Formula  Space group  Theory  Magnetization M [μ_B/atom]
CuGaSSe$_2$Zn  C222, no. 21  DFT-HSE06  0.00